Computed values

crystal  symmetry  theory  result
Na2(HPO3F)2·5H2O  C2/c, no. 15  HSE  calculated Eg^dir 7.33 eV; calculated Eg (with SOC) 7.33 eV
K3Br2Cl  P-3m1, no. 164  r2SCAN+rVV10  E_hull 2 meV atom⁻¹; atomization energy per atom 3.25 eV/atom; density 2.59 g/cm^3
C10H8N2S  P-1, no. 2  r2SCAN+rVV10  DOS effective mass md* of the conduction band 3.5 m₀; effective DOS Nc (T = 300 K) 1.7e+20 cm⁻³; energy of the next conduction band above the lowest one 0.11 eV; effective mass of holes 4.2 m₀; DOS effective mass m*_DOS (holes) 5.1 m₀; NV (300 K) 2.9e+20 cm⁻³
Ba3Sn  P6_3/m, no. 176  r²SCAN  shear modulus 6.8 GPa; Young's modulus (Y) 16.9 GPa; negative ratio of transverse to axial strain 0.25; density 4.79 g/cm^3; bulk modulus of elasticity 8.2 GPa; Ranganathan–Ostoja-Starzewski anisotropy index 3.9